Calculated properties

| Crystal | System | Method | Remark | Initial-state contribution to the Zn 1s binding energy shift from the average over Zn atoms in the defect-free film [eV] | ΔE_B(Zn 1s, initial state) with respect to the same site in the defect-free cell [eV] |
|---|---|---|---|---|---|
| melt-quenched amorphous InGaZnO4 (quench rate 270 K/ps) | Zn atom (bonded to 4 O; 3.73 Å from the defect) at an O vacancy holding two H (charge 0; as two H on metals; the missing O was bonded to 2 Ga and 1 Zn; nearest metals Zn at 1.8 Å, Ga at 2.0 Å, Ga at 2.2 Å, In at 3.6 Å and Zn at 3.7 Å) | r²SCAN | not checked against measurements; a learned potential made the glass; includes a lasting rearrangement of the glass; with the core hole its sign may differ | 0.14 | -0.08 |
| amorphous In-Ga-Zn oxide (In:Ga:Zn = 1:1:4) | Zn atom (bonded to 4 O and 1 H; to 5 O without the defect; 2.21 Å from the defect) at an O vacancy holding two H (charge 0; as two H on metals; the missing O was bonded to 2 Ga and 1 Zn; nearest metals Zn at 1.9 Å, Ga at 1.9 Å, Ga at 2.1 Å, Ga at 3.0 Å and Ga at 3.1 Å) | r²SCAN | not checked against measurements; a learned potential made the glass; includes a lasting rearrangement of the glass; with the core hole its sign may differ | 0.28 | 0.18 |
| amorphous indium gallium zinc oxide with an atomic ratio of In:Ga:Zn = 5:1:6 | Zn atom (bonded to 3 O; to 4 O without the defect; 3.24 Å from the defect) at interstitial H (charge -1; as a hydroxyl; nearest metals Zn at 2.3 Å, Zn at 2.4 Å, In at 2.7 Å, In at 2.7 Å and In at 3.1 Å) | r²SCAN | not checked against measurements; a learned potential made the glass; metals trap two of the electrons, and in HSE06 such forms are almost never as stable as charge +1; includes a lasting rearrangement of the glass; without the cell's charged background, about 0.2 eV higher per unit of positive charge; with the core hole its sign may differ | 0.72 | 0.81 |
| amorphous indium gallium zinc oxide with an atomic ratio of In:Ga:Zn = 2:1:2 | Zn atom (bonded to 3 O and 1 H; to 4 O without the defect; 1.94 Å from the defect) at an O vacancy holding one H (charge +1; as H on metal; the missing O was bonded to 1 In, 1 Ga and 1 Zn; nearest metals Ga at 1.8 Å, Zn at 1.9 Å, In at 2.2 Å, In at 3.5 Å and Ga at 3.5 Å) | r²SCAN | not checked against measurements; a learned potential made the glass; without the cell's charged background, about 0.2 eV higher per unit of positive charge; with the core hole its sign may differ | 0.75 | 1.08 |
| amorphous indium gallium zinc oxide with an atomic ratio of In:Ga:Zn = 1:3:6 | Zn atom (bonded to 5 O; to 4 O without the defect; 3.84 Å from the defect) at interstitial H (charge -1; as a hydroxyl; nearest metals Zn at 2.4 Å, Zn at 2.5 Å, Zn at 2.6 Å, Ga at 2.6 Å and Zn at 3.0 Å) | r²SCAN | not checked against measurements; a learned potential made the glass; metals trap two of the electrons, and in HSE06 such forms are almost never as stable as charge +1; includes a lasting rearrangement of the glass; without the cell's charged background, about 0.2 eV higher per unit of positive charge; with the core hole its sign may differ | -0.12 | -0.35 |
| amorphous indium gallium zinc oxide with an atomic ratio of In:Ga:Zn = 1:1:2 | Zn atom (bonded to 4 O; 3.97 Å from the defect) at an O vacancy (charge +2; the missing O was bonded to 2 In and 2 Zn; nearest metals Zn at 2.1 Å, In at 2.1 Å, In at 2.5 Å, Zn at 2.7 Å and Zn at 3.3 Å) | r²SCAN | not checked against measurements; a learned potential made the glass; without the cell's charged background, about 0.2 eV higher per unit of positive charge; with the core hole its sign may differ | 0.14 | 0.23 |
| amorphous indium gallium zinc oxide with an atomic ratio of In:Ga:Zn = 5:1:3 | Zn atom (bonded to 3 O; to 4 O without the defect; 1.90 Å from the defect) at an O vacancy holding one H (charge -1; as H on metal; the missing O was bonded to 1 Ga and 2 Zn; nearest metals In at 1.6 Å, In at 1.8 Å, Zn at 1.9 Å, Zn at 3.5 Å and In at 3.6 Å) | r²SCAN | not checked against measurements; a learned potential made the glass; it may ionize in a larger cell; metals trap two of the electrons, and in HSE06 such forms are almost never as stable as charge +1; without the cell's charged background, about 0.2 eV higher per unit of positive charge; with the core hole its sign may differ | 0.46 | 0.77 |
| amorphous ternary oxide containing indium and zinc in a mole ratio of 1 to 2 | Zn atom (bonded to 4 O; 3.80 Å from the defect) at an O vacancy (charge +2; the missing O was bonded to 2 In and 2 Zn; nearest metals In at 2.2 Å, Zn at 2.3 Å, Zn at 2.4 Å, In at 2.6 Å and Zn at 3.4 Å) | r²SCAN | not checked against measurements; a learned potential made the glass; includes a lasting rearrangement of the glass; without the cell's charged background, about 0.2 eV higher per unit of positive charge; with the core hole its sign may differ | 0.00 | 0.13 |
| amorphous ternary oxide containing indium and zinc in a mole ratio of 1 to 1 | Zn atom (bonded to 4 O; to 5 O without the defect; 3.99 Å from the defect) at interstitial H (charge -1; as H on metal; nearest metals Zn at 1.6 Å, In at 1.9 Å, Zn at 2.4 Å, Zn at 2.7 Å and In at 2.8 Å) | r²SCAN | not checked against measurements; a learned potential made the glass; usually not the lowest form at this charge; without the cell's charged background, about 0.2 eV higher per unit of positive charge; with the core hole its sign may differ | 0.25 | 0.28 |
| amorphous ternary oxide containing indium and zinc in a mole ratio of 1 to 3 | Zn atom (bonded to 4 O; 3.57 Å from the defect) at an O vacancy holding two H (charge 0; as two H on metals; the missing O was bonded to 1 In and 3 Zn; nearest metals Zn at 2.1 Å, Zn at 2.1 Å, Zn at 2.3 Å, In at 2.3 Å and Zn at 3.2 Å) | r²SCAN | not checked against measurements; a learned potential made the glass; with the core hole its sign may differ | -0.17 | -0.04 |
| amorphous In-Ga-Zn oxide (In:Ga:Zn = 1:3:2) | Zn atom (bonded to 4 O; 3.47 Å from the defect) at interstitial H (charge -1; as H on metal; nearest metals Ga at 1.6 Å, Ga at 2.5 Å, Zn at 2.8 Å, Zn at 2.9 Å and Zn at 3.4 Å) | r²SCAN | not checked against measurements; a learned potential made the glass; usually not the lowest form at this charge; includes a lasting rearrangement of the glass; without the cell's charged background, about 0.2 eV higher per unit of positive charge; with the core hole its sign may differ | 0.08 | -0.12 |
| amorphous ternary oxide containing indium and zinc in a mole ratio of 1 to 5 | Zn atom (bonded to 4 O; 3.96 Å from the defect) at an O vacancy holding two H (charge +2; as one H on metal and a hydroxyl; the missing O was bonded to 1 In and 3 Zn; nearest metals Zn at 1.9 Å, Zn at 2.2 Å, In at 2.3 Å, Zn at 2.8 Å and Zn at 3.1 Å) | r²SCAN | not checked against measurements; a learned potential made the glass; without the cell's charged background, about 0.2 eV higher per unit of positive charge; with the core hole its sign may differ | 0.10 | 0.22 |
| amorphous ternary oxide containing gallium and zinc in a mole ratio of 1 to 2 | Zn atom (bonded to 4 O; 3.55 Å from the defect) at an O vacancy (charge 0; the missing O was bonded to 2 Ga and 1 Zn; nearest metals Ga at 1.5 Å, Ga at 1.6 Å, Zn at 2.0 Å, Zn at 2.7 Å and Zn at 3.6 Å) | r²SCAN | not checked against measurements; a learned potential made the glass; with the core hole its sign may differ | 0.27 | 0.00 |
| amorphous ternary oxide containing gallium and zinc in a mole ratio of 2 to 1 | Zn atom (bonded to 3 O; to 4 O without the defect; 2.48 Å from the defect) at an O vacancy holding one H (charge -1; as H on metal; the missing O was bonded to 2 Ga and 2 Zn; nearest metals Ga at 1.1 Å, Ga at 1.7 Å, Zn at 2.5 Å, Ga at 3.2 Å and Zn at 3.4 Å) | r²SCAN | not checked against measurements; a learned potential made the glass; metals trap two of the electrons, and in HSE06 such forms are almost never as stable as charge +1; includes a lasting rearrangement of the glass; without the cell's charged background, about 0.2 eV higher per unit of positive charge; with the core hole its sign may differ | 0.73 | 0.98 |
| amorphous In-Ga-Zn oxide (In:Ga:Zn = 2:1:3) | Zn atom (bonded to 5 O; 2.63 Å from the defect) at interstitial H (charge -1; as H on metal; nearest metals Ga at 1.6 Å, Ga at 2.0 Å, Zn at 2.6 Å, Zn at 3.1 Å and In at 3.3 Å) | r²SCAN | not checked against measurements; a learned potential made the glass; usually not the lowest form at this charge; without the cell's charged background, about 0.2 eV higher per unit of positive charge; with the core hole its sign may differ | 0.12 | 0.12 |
| amorphous indium gallium zinc oxide with an atomic ratio of In:Ga:Zn = 2:1:1 | Zn atom (bonded to 5 O; 2.62 Å from the defect) at an O vacancy holding one H (charge +1; as H on metal; the missing O was bonded to 2 In and 1 Ga; nearest metals In at 2.1 Å, In at 2.4 Å, Zn at 2.6 Å, Ga at 2.7 Å and Zn at 3.1 Å) | r²SCAN | not checked against measurements; a learned potential made the glass; without the cell's charged background, about 0.2 eV higher per unit of positive charge; with the core hole its sign may differ | 0.30 | 0.13 |
| amorphous In-Ga-Zn oxide (In:Ga:Zn = 3:1:1) | Zn atom (bonded to 4 O; 3.43 Å from the defect) at an O vacancy (charge 0; the missing O was bonded to 2 In and 1 Zn; nearest metals In at 1.7 Å, Zn at 1.8 Å, In at 1.9 Å, In at 3.3 Å and Zn at 3.3 Å) | r²SCAN | not checked against measurements; a learned potential made the glass; it may ionize in a larger cell; includes a lasting rearrangement of the glass; with the core hole its sign may differ | -0.24 | -0.08 |
| amorphous indium gallium zinc oxide with an atomic ratio of In:Ga:Zn = 4:2:3 | Zn atom (bonded to 4 O; 3.64 Å from the defect) at an O vacancy (charge 0; the missing O was bonded to 2 In and 2 Ga; nearest metals Ga at 1.5 Å, Ga at 1.9 Å, In at 2.4 Å, In at 2.5 Å and Zn at 3.5 Å) | r²SCAN | not checked against measurements; a learned potential made the glass; it may ionize in a larger cell; with the core hole its sign may differ | 0.28 | -0.07 |
| amorphous indium gallium zinc oxide with an atomic ratio of In:Ga:Zn = 10:1:1 | Zn atom (bonded to 5 O; 3.64 Å from the defect) at interstitial H (charge +1; as a hydroxyl; nearest metals Zn at 2.2 Å, In at 2.5 Å, In at 2.6 Å, In at 2.7 Å and In at 2.9 Å) | r²SCAN | not checked against measurements; a learned potential made the glass; without the cell's charged background, about 0.2 eV higher per unit of positive charge; with the core hole its sign may differ | -0.37 | -0.01 |
| amorphous indium gallium zinc oxide with an atomic ratio of In:Ga:Zn = 1:2:1 | Zn atom (bonded to 4 O; 2.54 Å from the defect) at interstitial H (charge -1; as a hydroxyl; nearest metals Zn at 2.5 Å, Zn at 2.5 Å, Zn at 2.5 Å, Ga at 3.2 Å and Ga at 3.2 Å) | r²SCAN | not checked against measurements; a learned potential made the glass; metals trap two of the electrons, and in HSE06 such forms are almost never as stable as charge +1; includes a lasting rearrangement of the glass; without the cell's charged background, about 0.2 eV higher per unit of positive charge; with the core hole its sign may differ | 0.38 | 0.39 |